Within r²SCAN+D3, H5P3O5Cl4 in P1, #1 is found to have a theoretical minimum vertical gap between the valence and conduction bands of 4.97 eV.

LiAlSnSe4 in I-4, #82 was studied in HSE06 hybrid DFT, where its theoretical minimum vertical gap between the valence and conduction bands equals 2.88 eV.

KGe2N3 in Cmc2_1, #36 was studied in r2SCAN meta-GGA, where its theoretical minimum vertical gap between the valence and conduction bands equals 2.29 eV.

SrYNI2 in C2/m, #12 was studied in HSE06 hybrid DFT, where its theoretical minimum vertical gap between the valence and conduction bands equals 3.37 eV.

Within HSE06 hybrid DFT, SrBi2F8 in C2/m, #12 is found to have a theoretical minimum vertical gap between the valence and conduction bands of 5.94 eV.

Cs2SiN2 in Ibam, #72 was studied in HSE06 hybrid DFT, where its theoretical minimum vertical gap between the valence and conduction bands equals 1.84 eV.

Within HSE06 hybrid DFT, InSeCl in R3m, #160 is found to have a theoretical minimum vertical gap between the valence and conduction bands of 2.51 eV.

Within HSE06 hybrid DFT, Cs2LaBr5 in P2_1/m, #11 is found to have a theoretical minimum vertical gap between the valence and conduction bands of 5.44 eV.